We ran PBEsol on a v_Ga⁰ center in MgV2Ga4 intermetallic in I4/mmm, No. 139 (28 atoms/cell) and found that its density of states within about 0.4 eV of the Fermi level is 0.641 states/eV per atom.